Simulation summary

According to ωB97X-D3(BJ), gaseous CuCl(vtms) (name: chloro(vinyltrimethylsilane)copper) has a Cu Hirshfeld charge of 0.36 e, a Cl Hirshfeld charge of -0.45 e and a Hirshfeld charge on the vinyltrimethylsilane ligand of 0.08 e. At the ωB97X-D3(BJ) level, gaseous CuCp⁺ (doublet, cation of: (cyclopentadienyl)copper) shows a Cu Hirshfeld charge of 0.71 e, a Cp ligand charge (Hirshfeld) of 0.29 e, a Hirshfeld atomic spin population of copper of 0.21 and a cyclopentadienyl ligand spin population from Hirshfeld analysis of 0.79. According to ωB97X-D3(BJ), gaseous CuH(acac)⁻ (singlet, anion of: (acetylacetonato)hydridocopper) has a Cu Hirshfeld charge of 0.02 e, a net Hirshfeld charge on the single-atom hydrogen ligand of the central copper of -0.33 e and a Hirshfeld charge of the acetylacetonate ligand of -0.69 e. At the ωB97X-D3(BJ) level, gaseous Cu(dmap)2⁻ (singlet, rearranged, anion of: bis(1-dimethylamino-2-propoxo)copper) shows a Cu Hirshfeld charge of 0.26 e.